Calculated properties

[r2SCAN] zinc silicate (Zn2SiO4) (Pbca, no. 61): E_f = -2.22 eV/atom; vs experiment: Zn2SiO4 (R-3): formation enthalpy = -1636.7 kJ/mol (298 K)
[r2SCAN+rVV10] Ta16InSe7 (P4mm): shear elastic modulus = 61 GPa, elastic modulus = 153 GPa
[r2SCAN] Cs2Rb2(BF4)2Te (R-3m, no. 166): volume per atom = 27.8 A^3/atom
[r2SCAN+rVV10] Ga2Al7As9 (P6_3cm, no. 185): computed bandgap energy = 1.84 eV
[r2SCAN] HfMn (Pm-3m): volume per atom = 17.8 A^3/atom
[r2SCAN] Sc2WSi2 (P4/mbm): volume per atom = 17.1 A^3/atom
[r2SCAN] Hf10TaNbSi20As4 (P-1): volume per atom = 16.4 A^3/atom
[r2SCAN] CaBeF4 (I41/amd): magnetic moment per atom = 0.00 μ_B/atom